Calculations on AlGaIn₂Sb₄ (I4̄) with DFT-PBEsol yield a formation energy of -0.10 eV/atom. With HSE06+D3(BJ), we obtain for Sn₂TeS₆ (P3̄1m) a formation energy of -0.40 eV/atom. Calculations on SrBaCs₂Cl₆ (P4/m) with DFT-r2SCAN yield a formation energy of -2.63 eV/atom. With DFT-HSE06, we obtain for PdIrSi (F4̄3m) (remark: doubtful: it includes the strain energy of another functional's geometry) a formation energy of -0.72 eV/atom. With SevenNet-0 (machine-learned potential), we obtain for Cd₂LaCa (Fm3̄m) a formation energy of -0.38 eV/atom. With HSE06+D3(BJ), we obtain for Hg₃Sb₂BrCl (P1) a formation energy of -0.31 eV/atom. With DFT-PBEsol, we obtain for CuAgCa₂P₂ (P6̄m2) a formation energy of -0.81 eV/atom. Calculations on InZnAsSe (R3m) with RPA@r²SCAN yield a formation energy of -0.56 eV/atom. With DFT-PBEsol, we obtain for GaRh₆Mo (P4/mmm) a formation energy of -0.33 eV/atom. Calculations on PtNa₂Br₆ (R3̄) with rVV10 yield a formation energy of -1.15 eV/atom. As measured, PtNa2Br6 (phase not stated) has a formation enthalpy of -221.8 kcal/mol (298 K). With SCAN, we obtain for Bi₃K₃TeS₂Se₃ (Cm) (remark: doubtful: it includes the strain energy of another functional's geometry) a formation energy of -0.80 eV/atom. Calculations on TaNbWMo (F-43m) with DFT-HSE06 (remark: doubtful: it includes the strain energy of another functional's geometry) yield a formation energy of -0.12 eV/atom.